{"formula": "alpha-Ga2O3", "sg": "No. 167", "lab value": "density 6.44 g/cm³ (α, X-ray density); Ga2O3 (C2/m): cohesive energy 4.94 eV per atom (heats of formation)", "xc": "r²SCAN", "density [g/cm³]": 6.46, "cohesive energy [eV/atom]": 4.91}
{"formula": "GePtSc2", "sg": "No. 11", "xc": "r²SCAN", "density [g/cm³]": 7.78, "energy above competing phases [meV/atom]": -25, "cohesive energy [eV/atom]": 5.54, "states at Fermi level [per eV per atom]": 0.13}